First-principles data

marcasite FeTe2 in Pnnm (temperature: 300, carriers: electrons, doping: 19) was studied in DFT (r2SCAN), where its AMSET n-type PF_best/PF_worst at 300 K and the optimal doping for the best axis equals 1.6, its maximum n-type thermoelectric figure of merit at 300 K for an assumed κL equals 0.44, its electron deformation potential equals 2.1 eV, its ε∞ used in AMSET equals 20.0, its static permittivity entered in the AMSET transport calculation equals 26.9 and its polar phonon effective energy ħω_eff equals 35 meV.
TiV₂O₃ in P-3m1, no. 164 was studied in DFT (r2SCAN), where its shear modulus of elasticity equals 97 GPa and its modulus of elasticity equals 251 GPa.
Ag₂MgAl₂Se₅ in P2₁, no. 4 was studied in r2SCAN+rVV10, where its calculated density equals 4.61 g/cm^3, its energy above the convex hull of competing phases equals 27 meV/atom and its atomisation energy per atom equals 3.75 eV per atom.
Within DFT (r2SCAN), KBaHfTaO6 in F-43m is found to have a K0 of 186 GPa.
Gd2O3 in R-3c (temperature: 300) was studied in Boltzmann equation in PET-OMat, on a structure that the potential relaxed and DFT didn't, where its average lattice thermal conductivity at 300 K from the Boltzmann transport equation with a machine-learned potential equals 8.39 W/(m·K), its lattice thermal conductivity along the most conductive direction at 300 K from the Boltzmann transport equation with a machine-learned potential equals 8.66 W/(m·K), its lattice thermal conductivity along the least conductive direction at 300 K (BTE, machine-learned potential) equals 7.86 W/(m·K), its highest-to-lowest directional ratio of lattice thermal conductivity κl at 300 K obtained by solving the BTE with a machine learning potential (MLP) equals 1.10, its isotopically pure mean κL at 300 K (MLIP, BTE) equals 8.44 W/(m·K) and its mean relative phonon linewidth at 300 K (BTE, machine-learning potential) equals 2.45 %. Measurements on Gd2O3 (Ia-3) find a thermal conductivity of 0.1 W/(cm K).
Hf₂Zr₃Ir₃ in P6₃/mcm, no. 193 was studied in anisotropic Eliashberg theory in r2SCAN, where its anisotropic Eliashberg Tc (r2SCAN) equals 3.5 K.
Within DFT (r2SCAN), MgHfAgB₃ in R-3m, no. 166 is found to have a K0 of 143 GPa.
Within GW (G0W0@r2SCAN), NaSiC2 in F-43m is found to have a theoretical E_gap of 1.95 eV.
Na₃HTe in Pnma, no. 62 was studied in hybrid DFT (HSE06), where its theoretical E_gap equals 3.24 eV.
LiAlW₂Si₃N₈ in Pm, no. 6 (temperature: 300) was studied in Boltzmann equation in r2SCAN, where its mean relative phonon linewidth at 300 K (BTE, r2SCAN) equals 0.36 % and its fraction of the phonon thermal conductivity carried by interband tunneling at 300 K (r2SCAN BTE) equals 0.19 %.
LiCr(TeO₃)₂ in I-42d, no. 122 was studied in r2SCAN+U, where its formation energy per atom equals -1.69 eV per atom.
Within DFT (r2SCAN), HfTi2GeO8 in I-42m is found to have a cell volume per atom of 10.1 Å³ per atom.
Within DFT (r2SCAN), Gd₂Mn₂Ni₅Cu₃ in Cmc2₁, no. 36 is found to have a formation energy per atom of -0.25 eV per atom.
Ta₅BeGe₂ in I4/mcm, no. 140 was studied in a learned potential, on a structure that the potential relaxed and DFT didn't, where its equilibrium volume V0 from ML force field relaxation only (no DFT relaxation) equals 15.99 Å³ per atom, its MLIP formation energy (MLIP-relaxed structure, no DFT relaxation) equals -0.319 eV per atom and its MLP-predicted formation energy with respect to competing phases for a structure relaxed by the MLP only, without DFT equals 97 meV/atom.
Within DFT-PBEsol, Sc₃ZnO in Pm-3m, no. 221 is found to have a K0 of 110 GPa.
cubic barium zirconate (temperature: 300) was studied in PET-MAD, anharmonic (SCPH), on a structure that the potential relaxed and DFT didn't, where its static frequency of the softest supercell mode at 300 K from SCPH with an MLIP equals 61 cm-1, its SCPH static frequency of the lowest cell-doubling phonon at 300 K with an MLIP equals 64 cm-1, its static frequency of the lowest Γ-point optical phonon, if polar, at 300 K from SCPH with a machine-learned potential equals 114 cm-1, its lattice anharmonicity σ for thermal plus zero-point displacements at 300 K by SCPH with a machine-learning force field equals 0.21, its MLIP-based SCPH lattice vibrational free energy at 300 K equals 13.6 meV/atom and its onset temperature of phonon stability (SCPH, ML potential) equals 0.0 K.